Formula, System, Method, Remark, Result
clean TiN(100) surface, "reaction Mo(MeCp)(CO)2(NO) → O* + C8H7MoNO2* (Mo(MeCp)(CO)2(NO) = dicarbonyl(methylcyclopentadienyl)(nitrosyl)molybdenum) at a full inhibitor layer of aniline (bound by aniline → C6H6N* + ½ H2; 4.5 per nm²), 1.78 nm² cell, gas at 10 Pa", transition-state theory on rev-vdW-DF2//r2SCAN+rVV10, "not checked against measurements; from a constrained structure, not a true saddle; its electronic state is in doubt; with estimated vibrations", Arrhenius activation energy for reaction from the adsorbed state (250 °C) 3.90 eV; decadic logarithm of the rate coefficient in s⁻¹ for reaction out of the adsorbed state at 250 °C -27.1
α-cristobalite SiO2(101) with 4.9 single silanols per nm², "reaction O-H* + Hf(MeCp)2Me(OMe) → O-Hf(MeCp)2(OMe)* + CH4 (Hf(MeCp)2Me(OMe) = methoxo(methyl)bis(methylcyclopentadienyl)hafnium), 1.63 nm² cell", r2SCAN+rVV10, -, Bader charge of the reacting O atom at the transition state -1.50 e; Bader charge of the reacting H atom at the transition state 0.53 e; Bader charge of the reacting Hf atom at the transition state 2.31 e; Bader charge of the reacting C atom at the transition state -0.48 e
clean W(110), "full inhibitor layer of butanethiol (bound by BuSH → C4H9S* + ½ H2), 1.48 nm² cell, 6.1 molecules per nm²", rev-vdW-DF2//r2SCAN+rVV10, r2SCAN+rVV10 missed its lab check on layers' densities and losses, mean energy of reaction per molecule -2.36 eV
"amorphous MoO3 with 4.1 OH per nm² (a model of molybdenum's native oxide), carrying the product of O-H* + Ru(EtCp)(dmpd) → O-Ru(EtCp)* + Hdmpd", "reaction Ru(EtCp)* + H2 → RuH* + EtCpH, 1.46 nm² cell", HSE06-D3(BJ)//r2SCAN+rVV10, "not checked against measurements; from a constrained structure, not a true saddle; one patch of a glass that a learned potential made; the precursor's own reaction is doubtful", surface reaction barrier starting from the adsorbed state 1.05 eV; energy of the transition state with respect to the separated reactants 0.92 eV
amorphous HfO2 with 6.7×10¹⁴ OH/cm², "reaction O-H* + Hf(NMe2)4 → O-Hf(NMe2)3* + HNMe2 (Hf(NMe2)4 = tetrakis(dimethylamido)hafnium) at a full inhibitor layer of (dimethylamino)dimethyl(3,3,3-trifluoropropyl)silane (bound by SiMe2(C2H4CF3)(NMe2) + H* → SiC5H10F3* + C2H7N; 1.7 per nm²), 1.19 nm² cell, gas at 10 Pa", transition-state theory on ωB97M-V//r2SCAN+rVV10, "not checked against measurements; a surface atom is drawn up, over an unknown barrier; from a constrained structure, not a true saddle; one patch of a glass that a learned potential made; the top may be a constrained point on the way into the layer; with estimated vibrations", "Arrhenius activation energy for reaction from the adsorbed state (250 °C) 1.09 eV; decadic logarithm of the rate coefficient in s⁻¹ for reaction out of the adsorbed state at 250 °C -1.2; decadic logarithm of the reverse reaction rate constant, k in s⁻¹, at 250 °C 5.2; log10 of the reaction probability per impingement at T = 250 °C -12.7"
bare Ru(0001), "reaction Ru(tmm)(CO)3 → C7H5O3Ru* + H* (by C-H scission; Ru(tmm)(CO)3 = tricarbonyl(trimethylenemethane)ruthenium) at a full inhibitor layer of diethyl sulfide (bound by Et2S → C2H5S* + C2H5*; 2.5 per nm²), 1.57 nm² cell, gas at 10 Pa", transition-state theory on optB88-vdW//r2SCAN+rVV10, "not checked against measurements; from a constrained structure, not a true saddle; the inhibitors move aside, over an unknown barrier; the top may be a constrained point on the way into the layer; with estimated vibrations", decadic logarithm of the rate coefficient in s⁻¹ for reaction out of the adsorbed state at 250 °C 2.6
"amorphous WO3 surface bearing 4.1 OH groups per square nanometer, a model of the native oxide on W metal", "reaction O-H* + Ru(chd)(CO)3 → O-Ru(CO)3(chd·H)* (Ru(chd)(CO)3 = tricarbonyl(1,3-cyclohexadiene)ruthenium), 1.46 nm² cell, gas at 10 Pa", transition-state theory on optB88-vdW//r2SCAN+rVV10, "r2SCAN+rVV10 missed its lab check on sticking probabilities; a higher saddle may lie on the way; one patch of a glass that a learned potential made; the product can fall back, so it assumes a further step that takes 1 s", "log10 of the site-normalised net rate (s⁻¹) at 150 °C, parallel reactions not considered -4.6; log10 of the site-normalised net rate (s⁻¹) at 250 °C, parallel reactions not considered -6.6; log10 of the site-normalised net rate (s⁻¹) at 350 °C, parallel reactions not considered -7.9; log10 of the site-normalised net rate (s⁻¹) at 450 °C, parallel reactions not considered -8.9"
bare Mo(110), "reaction Mo(CO)6 → Mo(CO)5* + CO* at a full inhibitor layer of hexanethiol (bound by HexSH → C6H13S* + ½ H2; 5.9 per nm²), 1.54 nm² cell, gas at 10 Pa", transition-state theory on rev-vdW-DF2//r2SCAN+rVV10, "not checked against measurements; a structure isn't fully relaxed; from a constrained structure, not a true saddle; the final products' energy is unknown; the inhibitors move aside, over an unknown barrier; the top may be a constrained point on the way into the layer; with estimated vibrations", "log10 of the site-normalised net rate (s⁻¹) at 150 °C, parallel reactions not considered -61.7; log10 of the site-normalised net rate (s⁻¹) at 250 °C, parallel reactions not considered -50.0; log10 of the site-normalised net rate (s⁻¹) at 350 °C, parallel reactions not considered -42.0"